Simulation summary

Calculations on hexagonal In2MgP2 (space group P6_3/mmc, #194) with PBEsol+D3(BJ) yield a volume of 21.5 Å³/atom.
With MACE-MPA-0+D3(BJ) (machine-learned potential), we obtain for orthorhombic GeClF3 (space group Cmc2_1, #36) (under an applied pressure of 4 GPa) (remark: without LO-TO splitting) a highest zone-center phonon frequency of 681 cm-1.
With PET-MAD-S 1.6+D3(BJ) (machine-learned potential), we obtain for monoclinic Ga2CuAgTe3Se (space group Pc, #7) a volume of 27.2 Å³/atom.
Calculations on tetragonal Pt3Ni (space group P4/nmm, #129) with PBEsol (remark: doubtful: the differences between the cells may be largely numerical noise or rounding) yield a magnetocrystalline anisotropy (positive for an easy axis) of 0.016 meV/atom and a magnetocrystalline anisotropy per volume (positive for an easy axis) of 0.184 MJ/m³.